Calculated properties

TiVSn in P-3m1, no spin by DFT-r2SCAN → energy of formation -0.1 eV per atom
RbSbTe2 in R-3m by DFT-r2SCAN → energy of formation -0.6 eV per atom
LaY₃P₄ in C2/m by r2SCAN+rVV10 → energy of formation -1.9 eV per atom
GdHBr in R3̄m by r2SCAN+rVV10 → energy of formation -1.4 eV per atom
KLiLa₂O₄ in Pmc2₁ by r2SCAN+rVV10 → energy of formation -2.9 eV per atom
CrPtSb in F-43m by DFT-r2SCAN → energy of formation -0.3 eV per atom
Pb₂GaCl₇ in Cmc2₁ by r2SCAN+rVV10 → energy of formation -1.4 eV per atom
Li₆OI₄ in Im3̄m by r2SCAN+rVV10 → energy of formation -1.5 eV per atom
LiEuF3 in P63/m by DFT-HSE06 → energy of formation -3.5 eV per atom
CeFeB₄ in Cmmm by DFT-r2SCAN → energy of formation -0.5 eV per atom
ZrPtGe in Pnma by r2SCAN+rVV10 → energy of formation -1.1 eV per atom
La₅YGe₂N₂ in P4mm by DFT-r2SCAN → energy of formation -1.0 eV per atom
Rb₂CrF₄ in P4/mmm by DFT-HSE06 → energy of formation -2.8 eV per atom
Ba₂Mn₃As₃F in P4/nmm by r2SCAN+rVV10 → energy of formation -1.6 eV per atom
Sr₃Zr₂O₇ in I4/mmm by DFT-r2SCAN → energy of formation -3.5 eV per atom
Os₂Pt₂H in P3̄m1 by r2SCAN+rVV10 → energy of formation 0.1 eV per atom
RbCu₄S₃ in P4/mmm by DFT-r2SCAN → energy of formation -0.5 eV per atom
ScW(BO3)2 in R-3 by DFT-r2SCAN → energy of formation -2.6 eV per atom
CNCl₃ in Pnma by r2SCAN+rVV10 → energy of formation 0.0 eV per atom
ThS₂ in P3̄m1 by r2SCAN+rVV10 → energy of formation -2.1 eV per atom [experiment: ThS2 (Pnma): formation enthalpy -149.3 kcal/mol (298 K, emf)]
CaSO₃ in Pnma by DFT-PBE → energy of formation -2.1 eV per atom [experiment: CaSO3 (phase not stated): formation enthalpy -1156 kJ/mol (298 K)]
ScCoSn in Imm2 by DFT-r2SCAN → energy of formation -0.4 eV per atom
Ag₂SnBr₂F₄ in I4/mmm by r2SCAN+rVV10 → energy of formation -1.6 eV per atom
Nb3Al2C in P4132 by r2SCAN+rVV10 → energy of formation -0.6 eV per atom
SrCa₅Sn₃ in P3m1 by DFT-PBE → energy of formation -0.6 eV per atom
Li₈MgAs in P6₃mc by DFT-PBE → energy of formation -0.3 eV per atom
tetragonal BiOI in P4/nmm by r2SCAN+D4 → energy of formation -1.1 eV per atom
TiO2 in Pnma by DFT-PBE → energy of formation -3.0 eV per atom [experiment: TiO2 (rutile, P42/mnm): formation enthalpy -944 kJ/mol (298 K)]
Li₂MnOS in Pmma by DFT-r2SCAN → energy of formation -1.7 eV per atom
CaCu5-type YCo₅ by DFT-r2SCAN → energy of formation -0.1 eV per atom
BiSnI₂ in R3̄m by DFT-r2SCAN → energy of formation -0.4 eV per atom
NiMoO₃ in R3c by r2SCAN+U → energy of formation -1.6 eV per atom